Calculated properties

According to r²SCAN with HSE06's shift, amorphous Ta61Zr39 oxide (remark: a learned potential made the glass) has a computed optical band gap (Tauc) of 4.71 eV and a refractive index n at λ = 633 nm of 2.131.

At the r²SCAN with HSE06's shift level, amorphous Si<sub>25.7</sub>Al<sub>11.5</sub>O<sub>50.8</sub>N<sub>11.9</sub> (remark: a learned potential made the glass) shows a computed optical band gap (Tauc) of 5.79 eV and a refractive index n at λ = 633 nm of 1.624.

At the r²SCAN with HSE06's shift level, amorphous SbTe (remark: a learned potential made the glass; this method failed a lab check: Tauc gap, between like materials) shows a computed optical band gap (Tauc) of 0.591 eV.

According to r²SCAN with HSE06's shift, amorphous Ge49Sb20S31 (remark: a learned potential made the glass; this method failed a lab check: Tauc gap, between like materials) has a computed optical band gap (Tauc) of 0.319 eV.

According to r²SCAN with HSE06's shift, amorphous Ta<sub>16.5</sub>Bi<sub>14.9</sub>Ti<sub>1.7</sub>O<sub>66.9</sub> (remark: a learned potential made the glass) has a computed optical band gap (Tauc) of 4.07 eV and a refractive index n at λ = 633 nm of 2.263.

At the r²SCAN with HSE06's shift level, amorphous Si<sub>29.1</sub>Al<sub>5.1</sub>O<sub>65.8</sub> (remark: a learned potential made the glass) shows a computed optical band gap (Tauc) of 7.25 eV and a refractive index n at λ = 633 nm of 1.486.

According to r²SCAN with HSE06's shift, amorphous Zr<sub>16.7</sub>Bi<sub>8.3</sub>Nb<sub>8.3</sub>O<sub>66.7</sub> (remark: a learned potential made the glass) has a computed optical band gap (Tauc) of 4.03 eV and a refractive index n at λ = 633 nm of 2.239.

At the r²SCAN with HSE06's shift level, amorphous Si30Te50S20 (remark: a learned potential made the glass; this method failed a lab check: Tauc gap, between like materials) shows a computed optical band gap (Tauc) of 1.22 eV.